DFT results

- alpha-Al2O3 (space group R-3c), Os on Al's site, charge -2, spin 1/2, about C1 symmetry, nucleus: O with 4 Al at 1.79 to 2.08 Å, 4.34 Å from the atom with the most spin: DD-PBE0 on HSE06 geometries (remark: this charge is never the stable one) isotropic ¹⁷O HFCC -6.42 MHz, electron–nuclear dipolar coupling constant T for ¹⁷O (A∥ = A_iso + 2T) -0.49 MHz, CQ(¹⁷O) -2.29 MHz, net spin within the atom's Voronoi cell 0.003 electrons
- AlN, lithium–scandium complex (Li_Al–Sc_Al), charge +1, spin 3/2, about Cs symmetry, nucleus: Al with 4 N at 1.87 to 1.89 Å, 3.81 Å from the atom with the most spin, mean of 2 alike: HSE06 hybrid DFT (remark: the isotropic part lacks core polarization) isotropic ²⁷Al HFCC -8.66 MHz, ²⁷Al dipolar hyperfine coupling b (A∥ = a_iso + 2b) 0.37 MHz
- perovskite BaTiO3 with 1 La for Ba and 1 Li for Ba in 8 formula units, lowest arrangement found, stress-free, space group P4mm, pseudocubic axes a ≤ b ≤ c: DFT (PBEsol) (remark: the same calculation in r2SCAN+rVV10 missed its lab check; the cell is polar, so this may be a frozen ferroelectric's response) soft-mode frequency (E ∥ a) 38 cm^-1, frequency of the b-polarised soft phonon 38 cm^-1, frequency of the soft mode polarized along c 72 cm^-1, soft-mode dielectric strength normalised to the sum over all polar phonons (E ∥ a) 0.92, soft-mode fraction of the ionic dielectric tensor component ε_ion,bb 0.92, soft-mode share of the c-axis lattice permittivity 0.25
- protonolysis reaction PtF6(g) + HCl(g) → PtClF5(g) + HF(g): ωB97X-D3(BJ) triplet-path TS entropy, step 2 of 2, at 298 K and 1 bar with respect to infinitely separated reactants -90.8 J/(mol K), ZPE(TS) − ZPE(reactants), triplet path, step 2 of 2, reactants at infinite separation 6.3 kJ mol⁻¹
- amorphous oxide of In and Ga in the atomic ratio 1:1, O atom (bonded to 1 In and 2 Ga; 3.05 Å from the defect) at an O vacancy (charge 0; the missing O was bonded to 1 In and 2 Ga; nearest metals Ga at 1.4 Å, In at 1.9 Å, Ga at 2.2 Å, In at 3.6 Å and Ga at 3.7 Å): r2SCAN meta-GGA (remark: such values missed their lab check; a learned potential made the glass) ¹⁷O quadrupolar coupling constant C_Q 5.34 MHz, asymmetry ηQ of the quadrupole coupling tensor 0.43
- TaCl5 adsorbed on the Si-terminated TaSi2(10-12) surface pre-covered by 17.7 Ta nm⁻², 1.53 nm² cell: optB88-vdW//rev-vdW-DF2 (remark: the same calculation in rev-vdW-DF2 missed its lab check on clean surfaces; the surface itself rearranges; an adsorbed state may be short-lived; it may split as it lands; the layer has a lower arrangement that the search missed) binding energy to the surface (negative if bound) -6.21 eV, change in adsorption energy relative to the clean surface (positive = weaker binding) -4.55 eV
- ScAl (space group Pm-3m), Be migration by the vacancy mechanism, on Sc's site, paired with a vacancy of Sc: RPBE on r²SCAN geometries (remark: not checked against measurements; may not be converged with the cell's size) solute–vacancy binding enthalpy at 0 K (positive when the pair is bound) 0.18 eV
- bare Au(111) surface, reaction Ti(NMe2)4 → Ti(NMe2)3* + NMe2* (dissociative adsorption), 1.16 nm² cell: r²SCAN+rVV10 Bader charge of reacting Ti (TS) 2.00 e, Bader charge of reacting N (TS) -0.98 e
- H-covered InN(000-1) surface, reaction Al(CH3)3(g) + H* → Al(CH3)2* + CH4(g) (exchange with a surface group; the molecule's C atom bonds to the surface group's H atom, and the rest of the molecule stays on the surface) at a surface N atom, H on three top atoms in four, 1.30 nm² cell: RPBE//r²SCAN+rVV10 (remark: not checked against measurements) surface reaction barrier from the adsorbed reactant, E_act 1.36 eV, ΔE‡ measured from the infinitely separated reactants 0.29 eV, Eb,rev referenced to the adsorbed products 0.76 eV
- atomic B on the Ru(10-11) surface, 1.5 B atoms/nm², most stable site: RPBE on rescaled rev-vdW-DF2 geometries (remark: the same calculation in rev-vdW-DF2 missed its lab check on pure metals) Ead of B with μ_B = E(BH3) − (3/2) E(H2) (gas-phase molecules, negative if exothermic) -1.98 eV
- Mo (space group Im-3m), kink in a ledge lying along [-111] on the (211) surface plane, unreconstructed, from the vicinal (15 7 10) surface with kinks 8.1 Å apart and terraces 11.6 Å wide, mean over the Mo atoms with 8 neighbours within 3.25 Å: DFT (PBEsol) outward relaxation perpendicular to the vicinal surface relative to the bulk-terminated position -0.19 Å, mean bond-length relaxation (d − d_bulk)/d_bulk -2.9 %, mean energy of the filled d states (EF set to zero) -2.20 eV
- amorphous In-Ga-Zn oxide (In:Ga:Zn = 1:4:1), In atom (bonded to 6 O; 3.55 Å from the defect) at an O vacancy holding one H (charge -1; as H on metal; the missing O was bonded to 1 In and 2 Ga; nearest metals Ga at 1.8 Å, Ga at 2.0 Å, In at 2.5 Å, Zn at 3.3 Å and Ga at 3.4 Å): r2SCAN meta-GGA (remark: such values missed their lab check, which had only other elements; a learned potential made the glass; it may ionize in a larger cell; metals trap two of the electrons, and in HSE06 such forms are almost never as stable as charge +1) ¹¹⁵In quadrupolar coupling constant C_Q 135 MHz, asymmetry ηQ of the quadrupole coupling tensor 0.32
- F on O's site in amorphous In-Zn oxide (In:Zn = 2:1), at an O site originally bonded to In at 2.10 Å, In at 2.18 Å, In at 2.26 Å, In at 2.26 Å: HISS (remark: a learned potential made the glass; not checked against measurements; one site in one model) Fermi level, counted upwards from the conduction band minimum, at which the ion takes two electrons and parts into a neutral O vacancy and a distant ion (charge +1) 0.49 eV
- the aqueous equilibrium [Bi(C2H3N3)(H2O)7]³⁺ + C2H3N3 ⇌ [Bi(C2H3N3)2(H2O)6]³⁺ + H2O, ligand, in any protonation state: 1,2,4-triazole: PBE0-D3(BJ)/SMD//B3LYP-D4 with 12 explicit outer waters (remark: the same calculation in ωB97M-V/SMD missed its lab check; the method's mean absolute error on like measurements is 3.3 log units) log10 of the complex formation constant at 25 °C 1.4
- Al3Nb (space group I4/mmm), D022 structure, in shear on (001) along [010], other stresses relaxed: DFT (PBEsol) (remark: not checked against measurements; in r2SCAN an instability sets in before the peak) engineering shear strain γ at the ideal shear strength 31.5 %
- O vacancy decorated with 2 H atoms near the amorphous Al2O3/amorphous SiO2 interface, 0.5 Å into the amorphous SiO2 from interface 1: r2SCAN meta-GGA (remark: one site in one model; a metastable level in HSE06; the passivant doesn't stay bonded at the defect; a nearby site is lower; a lower state of another sort isn't counted; includes a wider rearrangement of the stack; the same calculation in HSE06 missed its lab check) ε(+2/+1) − E_VBM, a-Al2O3 3.70 eV
- Si dangling bond (backed by two C and one N) with added SH near the interface of nitrided SiO2 on 4H-SiC(11-20), 0.7 Å into the 4H-SiC from interface 1: r2SCAN meta-GGA (remark: one site in one model; its depth differs with its charge; this method missed its lab check) bond length S-H (q = 0) 1.345 Å, harmonic-approximation S-H stretch wavenumber ν̃ at q = 0 2642 cm^-1, anharmonic ν(S-H), q = 0 2537 cm^-1, harmonic S-D stretch wavenumber at charge state 0 1897 cm^-1, S-D stretch frequency including anharmonicity, defect charge 0 1843 cm^-1
- Pd on Ti's site in amorphous Ti38B25N37, mean over sites: PBEsol on r²SCAN geometries (remark: not checked against measurements; a learned potential made the glass; some hops differ from the host atom's; sites were chosen for an easy hop of the host's atom) dopant–vacancy pair binding energy, adjacent Ti vacancy, positive if attractive -0.19 eV, vacancy-mechanism activation energy referenced to Ti self-diffusion, ΔEm − Eb with Eb positive for attraction -0.06 eV
- interstitial O near the interface of amorphous Al2O3 on bixbyite In2O3(001), 0.0 Å into the amorphous Al2O3 from interface 2, bonded to 2 Al + 1 O at charge +2, bonded to 4 In at charge -2, Fermi level at the VBM of bixbyite In2O3, against O2 molecules: r2SCAN meta-GGA (remark: one site in one model; its depth differs with its charge; not checked against measurements) ΔEf, charge state -1 3.34 eV
- tetragonal P42/nmc Hf0.5Zr0.5O2 with Pr substituting 12.5% of the cation sites and charge-compensating vacancies on 3.12% of the O sites, stress-free, one quasi-random Hf14Zr14Pr4O62 cell: HSE06 hybrid DFT (remark: not checked against measurements) average high-frequency dielectric constant ε∞ 4.51
- Al(CH3)* on Al/Co-terminated CoAl(110) with 7.7 Al(CH3)/nm² preadsorbed, 0.91 nm² cell: rev-vdW-DF2 total net Bader charge summed over the adsorbate atoms 0.98 e, Δφ on adsorption -0.01 eV, ω_max of the adsorbate (harmonic) 3060 cm^-1
- Al2Pt (space group Fm-3m), scandium diffusing by the vacancy mechanism, on Al's site, paired with a vacancy of Al: r2SCAN meta-GGA Bader charge on Sc at the saddle point 1.64 e, magnetic moment of Sc at the transition state 0 μB, relaxation volume at the saddle point 3.1 Å3, closest Sc-Pt contact in the saddle-point configuration 2.61 Å, closest Sc-Al contact in the saddle-point configuration 3.03 Å
- 4H-SiC (space group P63mc), Pd on Si's site, 4H polytype, charge -1, spin 3/2, on the hexagonal site of Si, about C3v symmetry, nucleus: C with 3 Si at 1.83 to 1.84 Å and 1 Pd at 2.09 Å, 2.09 Å from the atom with the most spin: HSE06 hybrid DFT isotropic HFCC for ¹³C 17.7 MHz, axial component b of the carbon-13 hyperfine tensor (A∥ = a + 2b) 7.86 MHz, net spin within the atom's Voronoi cell 0.294 electrons, net s-electron spin within the atom's projector augmented-wave sphere 0.012 electrons, local p-channel spin population (PAW-sphere projection) 0.142 electrons
- RhCl3/Rh(100): detailed balance with unit sticking on r²SCAN+rVV10//rev-vdW-DF2 (remark: the same calculation in rev-vdW-DF2 missed its lab check on binding energies; a pose with a barely broken bond is lower; some starts fell apart, so it may be short-lived) log10 k_des(200 °C) in s⁻¹ -40.3, log10 k_des(300 °C) in s⁻¹ -30.0, log10 k_des(400 °C) in s⁻¹ -22.9